Nb_6 on hydroxylated monoclinic HfO2(-111), terminal OH density 2.3 nm⁻², bridging OH density 2.3 nm⁻² (lowest form found, unreacted with the surface) was studied in rev-vdW-DF2 (remark: the same calculation in r2SCAN+rVV10 missed its lab check; rests on an intact structure that is metastable against reacting with the surface; the program warned about an electronic state), where its per-atom atomisation energy of the adsorbed cluster into gas-phase atoms, leaving the clean slab equals 5.29 eV.
a 1T-SnS2-monolayer-supported Au6 cluster (lowest form found, unreacted with the surface) was studied in HSE06+D3(BJ)//r2SCAN+rVV10 (remark: the same calculation in r2SCAN+rVV10 missed its lab check), where its per-atom atomisation energy of the adsorbed cluster into gas-phase atoms, leaving the clean slab equals 2.31 eV and its dissociation energy into adsorbed 4-atom and 2-atom clusters equals 1.73 eV.
a 6-atom niobium cluster adsorbed on θ-TaN(0001) whose next N sites are all filled by NH (lowest form found, unreacted with the surface) was studied in GGA-PBEsol (remark: the same calculation in r2SCAN+rVV10 missed its lab check; a larger cell may hold a lower, longer shape; rests on an intact structure that is metastable against reacting with the surface; the program warned about an electronic state; an idealized termination), where its per-atom atomisation energy of the adsorbed cluster into gas-phase atoms, leaving the clean slab equals 5.79 eV.
Within HSE06+D3(BJ)//r2SCAN+rVV10, Sb_4 on a bare (110)-oriented rutile TiO2 substrate (lowest form found, unreacted with the surface) (remark: the same calculation in r2SCAN+rVV10 missed its lab check; depends on the slab's thickness) is found to have a per-atom atomisation energy of the adsorbed cluster into gas-phase atoms, leaving the clean slab of 2.62 eV and a dissociation energy into adsorbed 2-atom and 2-atom clusters of 1.89 eV.
Mn_4/ML-MoTe2 (ML = monolayer) (lowest form found, unreacted with the surface) was studied in r2SCAN+rVV10 (remark: this method missed its lab check; rests on an intact structure that is metastable against reacting with the surface), where its per-atom atomisation energy of the adsorbed cluster into gas-phase atoms, leaving the clean slab equals 1.59 eV and its dissociation energy into adsorbed 2-atom and 2-atom clusters equals -0.40 eV.
Bi2/MoS2 monolayer, freestanding, with 1 in 16 top S atoms vacant (lowest form found, unreacted with the surface) was studied in GGA-PBEsol (remark: the same calculation in r2SCAN+rVV10 missed its lab check; the flat form isn't level), where its per-atom atomisation energy of the adsorbed cluster into gas-phase atoms, leaving the clean slab equals 2.41 eV.